DFT results

rock salt NaF (Fm-3m) was studied in DD-r2SCANH, where its theoretical band gap equals 13.16 eV. As measured, it has a band gap of 11.5 eV.